First-principles data

r²SCAN gives YCuS₂ (space group P2/m, no. 10) (remark: without LO-TO splitting) a highest zone-center phonon of 334 cm⁻¹.

optPBE-vdW predicts that Mg4SSe3 (space group Pm-3m) has a volume of 20.2 Å³ per atom.

PET-OMat-S (machine-learned potential) gives CsYS2 (space group P63/mmc) (remark: without LO-TO splitting) a highest zone-center phonon of 295 cm⁻¹.

rigid-ion Morse (force field) gives Sr₂SnO₄ (space group Cmce, no. 64) (-3% (100) biaxial strain) (remark: doubtful; without LO-TO splitting) a highest zone-center phonon of 798 cm⁻¹.

HSE06 predicts that HfSi₃C₄ (space group Amm2, no. 38) (in the TiSi₃C₄ lattice) has a calculated band gap of 1.79 eV.

MACE-MPA-0 (machine-learned potential) predicts that TlTeS (space group P1, no. 1) (+0.75% (001) biaxial strain) has a volume of 33.5 Å³ per atom.

PET-OMAD-S (machine-learned potential) gives MgPbSn2S3Se (space group Pm) (remark: without LO-TO splitting) a highest zone-center phonon of 233 cm⁻¹.

GGA-PBEsol gives Ba₄Ge₃O₁₀ (space group I4/mmm, no. 139) (+1.5% axial strain in the [110] direction) (remark: without LO-TO splitting) a highest zone-center phonon of 604 cm⁻¹.